First-principles data

## Ba12MnRu3O28 [P1, No. 1]
HSE06 results
calculated minimum direct energy gap: 0.45 eV